Within DFT-r2SCAN, Ti$_2$CH$_3$ [P$\bar{3}$m1, trigonal] is found to have a V/N of 7.0 Å³/atom.
Within DFT-r2SCAN, RbNaI2 [R-3m] is found to have a V/N of 41.5 Å³/atom.
SrBa$_3$Na$_4$H$_{12}$ [Pm, monoclinic] was studied in DFT-r2SCAN, where its max. k_t² equals 0.6 %, its d$_{33}$,max equals 7.8 pC/N, its largest e$_{33}$ over all crystal orientations equals 0.18 C/m², its largest thin-film transverse piezoelectric coefficient e31,f equals 0.18 C/m², its maximum longitudinal piezoelectric voltage coefficient equals 74.1 mV m/N and its (e$_{31}$,f²/ε)_max equals 0.3 GPa.
Within DFT-r2SCAN, CsTaB2O6 [Pmn21] is found to have a total (electronic + ionic) dielectric constant of 14.1.